ordered Hf₀.₅Zr₀.₅O₂ (Pc) by HSE (remark: doubtful: it includes the strain energy of another functional's geometry) → mixing enthalpy with respect to Pca21 ZrO₂ and Pca21 HfO₂ 0.215 meV per atom